Calculated properties

- rhombohedral InBiSe2 (space group R3m), ordered R3m structure with 55% unlike-atom pairs: HSE06 calculated electronic band gap 0.6 eV
- tetragonal AuInGeSe4 (space group I-4): WC calculated electronic band gap 0.2 eV
- monoclinic BaTi2AlO6 (space group Cm), +1% axial strain in the [001] direction: HSE06 calculated electronic band gap 1.8 eV
- orthorhombic MoWCo4Ni2 (space group Cmmm), (010)-plane biaxial strain: -1.2%: HSE06 calculated electronic band gap 0.0 eV
- C5H10N10O2 (space group P-1), at 0.5 GPa: HSE06+D3 calculated electronic band gap 4.7 eV
- tetragonal MoRh3Al2 (space group P4/mmm): PBEsol calculated electronic band gap 0.0 eV
- hexagonal Hf4TeS (space group P-6m2), ordered P-6m2 structure with 50% unlike-atom pairs: HSE06 calculated electronic band gap 0.0 eV
- triclinic Sb2S7 (space group P-1): PBE0 calculated electronic band gap 2.7 eV
- AgSc4AlSe8 (space group P-42m): HSE06 calculated electronic band gap 2.6 eV
- La3Mg4Sc (space group P4/mmm): HSEsol calculated electronic band gap 0.0 eV
- triclinic MgCu2SiS2TeSe (space group P1): DD-PBE0 calculated electronic band gap 1.8 eV
- orthorhombic SbNO (space group I212121), -4.5% axial strain in the [001] direction: LDA calculated electronic band gap 0.9 eV